First-principles data

Q: What does r2SCAN give for an O atom (bonded to 2 Ga and 1 Zn; 3.04 Å from the defect) at an O vacancy holding one H (charge +1; as H on metal; the missing O was bonded to 1 Ga and 3 Zn; nearest metals Ga at 1.8 Å, Zn at 1.9 Å, Zn at 2.9 Å, Zn at 3.1 Å and Ga at 3.3 Å) in non-crystalline InGaZnO$_4$ formed by cooling at 3 kelvin per picosecond (remark: such values missed their lab check; a learned potential made the glass; includes a lasting rearrangement of the glass)?
A: The oxygen-17 quadrupolar coupling C_Q is 5.03 MHz and the EFG tensor asymmetry is 0.68.